DFT results

* LuCN2F [Cmcm]: DFT-LDA computed band gap 2.8 eV
* SnCr₂MgO₆ [No. 146], lattice parameters set to MnCr₂SnO₆ values: HSE06 hybrid DFT computed band gap 4.2 eV